Computed values

DFT (PBE) predicts that cubic intermetallic V6Pt7Ga16 (No. 225) has an average volume per atom of 16.3 Å³ per atom.